Computed values

According to r²SCAN, vanadium at the Ti position in tetragonal perovskite O₃PbTi has a shortest V–O bond length, q = 0 of 1.68 Å and a V off-site displacement, q = 0 of 0.03 Å.

At the HSE06 level, vanadium at the Hf position in zircon-type HfO₄Si shows a shortest V–O bond length, q = -2 of 2.12 Å and a V off-site displacement, q = -2 of 0.31 Å.